amorphous InGaZnO4 of low density (5.24 g/cm³), O atom (bonded to 1 In, 1 Ga and 1 Zn; 2.41 Å from the defect) at an O vacancy holding one H (charge -1; as H on metal; the missing O was bonded to 1 In and 2 Zn; nearest metals In at 1.7 Å, Zn at 1.8 Å, Zn at 1.9 Å, Zn at 2.5 Å and Zn at 3.2 Å) / LAK on r²SCAN geometries (remark: such values missed their lab check; a learned potential made the glass; metals trap two of the electrons, and in HSE06 such forms are almost never as stable as charge +1) / electric quadrupole coupling constant C_Q of the O-17 nucleus: 4.66 MHz
amorphous In-Ga-Zn oxide (In:Ga:Zn = 2:1:1), O atom (bonded to 1 In, 1 Ga and 1 Zn; 4.00 Å from the defect) at interstitial H (charge -1; as a hydroxyl; nearest metals Ga at 2.4 Å, In at 2.5 Å, In at 2.6 Å, Zn at 2.7 Å and In at 3.0 Å) / r2SCAN (remark: such values missed their lab check; a learned potential made the glass; it may ionize in a larger cell; metals trap two of the electrons, and in HSE06 such forms are almost never as stable as charge +1; the sign means little, as η is near 1) / electric quadrupole coupling constant C_Q of the O-17 nucleus: -4.72 MHz / ηQ: 0.95
amorphous In-Ga-Zn-O (In:Ga:Zn = 1:1:4), O atom (bonded to 4 Zn; 2.66 Å from the defect) at an O vacancy holding one H (charge -1; as H on metal; the missing O was bonded to 4 Zn; nearest metals Zn at 1.9 Å, Zn at 2.1 Å, Zn at 2.1 Å, Zn at 2.8 Å and Zn at 3.0 Å) / HSE06 on r²SCAN geometries (remark: such values missed their lab check; a learned potential made the glass; it may ionize in a larger cell; metals trap two of the electrons, and in HSE06 such forms are almost never as stable as charge +1) / electric quadrupole coupling constant C_Q of the O-17 nucleus: -3.69 MHz
amorphous In-Ga-Zn-O (In:Ga:Zn = 1:3:2), O atom (bonded to 1 In, 1 Ga and 2 Zn; 3.79 Å from the defect) at an O vacancy holding two H (charge +2; as one H on metal and a hydroxyl; the missing O was bonded to 1 Ga and 3 Zn; nearest metals Ga at 1.7 Å, Zn at 2.1 Å, Zn at 2.2 Å, Zn at 2.7 Å and Ga at 3.0 Å) / LAK on r²SCAN geometries (remark: such values missed their lab check; a learned potential made the glass; includes a lasting rearrangement of the glass) / electric quadrupole coupling constant C_Q of the O-17 nucleus: -1.44 MHz
amorphous In-Ga-Zn-O (In:Ga:Zn = 2:1:3), O atom (neighbours Zn at 1.92 Å (which has 4 O), Ga at 1.97 Å (5 O), In at 2.06 Å (5 O); 2.42 Å from the defect) at an O vacancy holding one H (charge -1; as H on metal; the missing O was bonded to 2 In and 2 Zn; nearest metals Zn at 1.9 Å, In at 1.9 Å, Zn at 2.3 Å, In at 2.6 Å and Zn at 3.7 Å) / r2SCAN (remark: such values missed their lab check; a learned potential made the glass; it may ionize in a larger cell; metals trap two of the electrons, and in HSE06 such forms are almost never as stable as charge +1) / electric quadrupole coupling constant C_Q of the O-17 nucleus: 4.56 MHz / ηQ: 0.15
amorphous In-Ga-Zn-O (In:Ga:Zn = 2:2:1), O atom (bonded to 3 In and 1 Ga at 1.97 to 2.37 Å), defect-free, quenched sample 8 / LAK on r²SCAN geometries (remark: such values missed their lab check; a learned potential made the glass) / electric quadrupole coupling constant C_Q of the O-17 nucleus: -1.14 MHz
a-In-Ga-O (cation ratio In:Ga = 3:1), O atom (bonded to 1 In and 2 Ga; to 2 In and 2 Ga without the defect; 3.65 Å from the defect) at interstitial H (charge -1; as a hydroxyl; nearest metals In at 2.6 Å, In at 2.6 Å, In at 2.7 Å, Ga at 2.8 Å and Ga at 2.9 Å) / LAK on r²SCAN geometries (remark: such values missed their lab check; a learned potential made the glass; it may ionize in a larger cell; metals trap two of the electrons, and in HSE06 such forms are almost never as stable as charge +1) / electric quadrupole coupling constant C_Q of the O-17 nucleus: 3.35 MHz
amorphous In-Ga-Zn oxide (In:Ga:Zn = 3:1:2), O atom (neighbours Ga at 1.88 Å (which has 4 O), In at 2.20 Å (5 O), In at 2.25 Å (6 O), In at 2.33 Å (5 O); 2.71 Å from the defect) at an O vacancy holding one H (charge +1; as H on metal; the missing O was bonded to 3 In; nearest metals In at 2.0 Å, In at 2.0 Å, In at 2.2 Å, Ga at 3.5 Å and Zn at 3.7 Å) / LAK on r²SCAN geometries (remark: such values missed their lab check; a learned potential made the glass) / electric quadrupole coupling constant C_Q of the O-17 nucleus: -2.40 MHz / ηQ: 0.79